Calculated properties

compound, space group, case, method, remark, result
substitutional O at the Ti site 0.2 Å below the Si/Ti-terminated Ti5Si3(0001) surface, -, O moves off-site on relaxation, rev-vdW-DF2, -, height of O above the clean surface's top atoms -1.46 Å; displacement of O from the lattice site 2.32 Å; distance from O to the nearest Ti 2.05 Å; Bader charge of O -1.33 e; largest displacement of a host atom 0.37 Å
CHOH* → HCO* + H* on the Si-terminated tetragonal WSi2(112) surface, -, -, harmonic transition-state theory on optB88-vdW//rev-vdW-DF2, the same calculation in rev-vdW-DF2 missed its lab check on barriers; the surface itself rearranges, log10 of the forward rate constant in s⁻¹ (200 °C) 6.3; log10 of the forward rate constant in s⁻¹ (300 °C) 7.6; log10 of the forward rate constant in s⁻¹ (400 °C) 8.5
Zr5Ge3, P63/mcm, r2SCAN structure, r²SCAN + Boltzmann transport with a constant relaxation time, this method missed its lab check on Hall coefficients for a constant mean free path, ordinary weak-field Hall coefficient at 295 K (negative if electron-like) (field along a) -0.152 ×10⁻¹⁰ m³/C; ordinary weak-field Hall coefficient at 295 K (negative if electron-like) (field along c) 13.2 ×10⁻¹⁰ m³/C; ordinary weak-field Hall coefficient at 295 K (negative if electron-like) (averaged over directions) 4.30 ×10⁻¹⁰ m³/C
ruthenium monosilicide (RuSi), "Pm-3m, no. 221", "free-standing [100] nanowire (d = 0.81 nm), longitudinal transport at 300 K, one 12-atom Ru6Si6 unit per period", PBEsol on rescaled r²SCAN geometries, "not checked against measurements; functionals differ widely on its moments; its moments gain little, and may vanish with more k-points", ballistic conductance 6.14 G₀; ballistic conductance per cross-sectional area 0.935 ×10¹⁵ S/m²; ratio to the bulk's ballistic conductance per area 2.06; ratio to the bulk's conductivity (at the same constant relaxation time) 0.782
gas-phase oxygen atom transfer (OAT) reaction of MoOF4 with CO forming MoF4 and CO2, -, -, transition-state theory with Eckart tunneling on ωB97M-V//ωB97X-D3(BJ), "this method missed its lab check on rates; spin-contaminated; part of the path wasn't followed, so the barrier may be higher; needs a change of spin, so may be far slower", "log10 of the rate constant in cm³ molecule⁻¹ s⁻¹ (100 °C, singlet path, high-pressure limit) -40.8; log10 of the rate constant in cm³ molecule⁻¹ s⁻¹ (200 °C, singlet path, high-pressure limit) -34.8; log10 of the rate constant in cm³ molecule⁻¹ s⁻¹ (300 °C, singlet path, high-pressure limit) -30.9; log10 of the rate constant in cm³ molecule⁻¹ s⁻¹ (400 °C, singlet path, high-pressure limit) -28.1"
"initially bare Ru(0001), then modified (added H: 4.0 per nm²)", -, "recoil ejection of H from the surface, kick along the outward normal to the H atom, which has 3 H-Ru bonds to the surface and is outermost, 0.76 nm² cell at 0 K", r²SCAN molecular dynamics, "this method missed its lab check on differences between elements' cohesive energies; from the kinematics of one elastic head-on hit from behind, so not a sputtering threshold", minimum He ion energy to give the threshold recoil 4.71 eV; minimum Ne ion energy to give the threshold recoil 16.7 eV; minimum Ar ion energy to give the threshold recoil 31.5 eV; minimum Kr ion energy to give the threshold recoil 64.4 eV; minimum Xe ion energy to give the threshold recoil 100 eV; minimum electron energy to give the threshold recoil 1.39 keV
the gas-phase silylation TaI5 + SiH4 → Ta(SiH3)I4 + HI, -, -, PW6B95-D3(BJ)//ωB97X-D3(BJ), not checked against measurements; the saddle lies below the separated products, "activation enthalpy at 298 K (from separated reactants, singlet path) 98.7 kJ/mol"
gas-phase dissociative ionization e⁻ + MeN=CH2 → H2CN⁺ (rearranged) + CH3 + 2 e⁻, -, parent molecule: N-methylmethanimine, r²SCAN-D4//ωB97X-D3(BJ), -, thermochemical threshold energy at 0 K 10.42 eV